We ran r2SCAN meta-GGA on GdAg₉Au₁₇ (Imm2) and found that its bulk modulus K is 127 GPa.